Computed values

When SnGeTe3(010) (Ima2, #46) (film 12.6 angstroms in thickness) is calculated with PBEsol, the vacuum work function is 4.53 eV.
When AgVF6(100) (C2/m, #12) (film 7.8 angstroms in thickness) is calculated with r2SCAN (remark: doubtful: it includes the strain energy of another functional's geometry), the surface formation energy is 0.13 J/m².